Calculated properties

| crystal | symmetry | case | method | remark | specific surface energy [J m-2] |
|---|---|---|---|---|---|
| InNbTa | I4mm, tetragonal | (100) surface plane, 3.5 Å film | r²SCAN+rVV10+SOC | doubtful: it includes the strain energy of another functional's geometry | 2.40 |
| Hf2Mg3N6Ti | C2/m, monoclinic | (100) surface plane, 19.8 Å film | optB86b-vdW | doubtful: it includes the strain energy of another functional's geometry | 1.41 |
| Co5NiPt6 | Immm, orthorhombic | (001) surface plane, 11.3 Å film | EAM (force field) | - | 2.55 |
| LaLi2NaP2 | P-3m1, trigonal | (11-20) surface plane, 10.7 Å film | DFT (r2SCAN) | - | 0.95 |
| CaNi4Si6 | I-42m, tetragonal | (001) surface plane, 4.2 Å film | DFT (r2SCAN) | - | 1.56 |
| CFe2Sn2Y2 | C2/m, monoclinic | (010) surface plane, 6.1 Å film | hybrid DFT (HSE06) | doubtful: it includes the strain energy of another functional's geometry | 0.87 |
| HKNaP | P3m1, trigonal | (11-20) surface plane, 14.9 Å film | hybrid DFT (HSE06) | - | 0.28 |
| YPdAl | Pnma | (001) surface, 7.7 Å film | DFT (r2SCAN) | - | 1.52 |
| ordered ZnSe0.4Te0.6 | Imm2, orthorhombic | (100) surface plane, 6.3 Å film | HSE12+SOC | doubtful: it includes the strain energy of another functional's geometry | 0.32 |
| Fe3Mn | P6_3/mmc, hexagonal | (0001) surface plane, 5.8 Å film | SevenNet-0 (machine-learned potential) | - | 1.54 |
| Fe2GaMn | Fm-3m, cubic | (110) surface plane, 4.0 Å film | DFT (PBEsol) | not the ground state | 2.47 |
| ordered Hf0.2Ti0.8C | C2/m, monoclinic | (100) surface plane, 8.9 Å film | rev-vdW-DF2 | doubtful: it includes the strain energy of another functional's geometry | 4.21 |
| Cd5S2Te3 | Imm2 | (100) surface, 8.8 Å film | r²SCAN+SOC | doubtful: it includes the strain energy of another functional's geometry | 0.29 |
| MgPd2Zr | Fm-3m, cubic | (110) surface plane, 11.4 Å film | hybrid DFT (HSE06) | doubtful: it includes the strain energy of another functional's geometry | 1.39 |
| Cu5Mg | C2/m, monoclinic | (100) surface plane, 3.9 Å film | PET-OMAD-S (machine-learned potential) | - | 1.90 |
| IrNaS2 | P-3m1, trigonal | (10-10) surface plane, 9.4 Å film | DFT (PBEsol) | - | 0.93 |